DFT results

When the reaction WF6 → WF5* + F* at a full inhibitor layer of acetic acid (bound by AcOH → C2H3O2* + ½ H2; 7.4 per nm²) on bare W(110) slab (surface cell area 1.48 nm²) is calculated with optB88-vdW//r2SCAN+rVV10 (remark: not checked against measurements; the inhibitors move aside, over an unknown barrier), the energy of the adsorbed products relative to the separated reactants is 0.09 eV.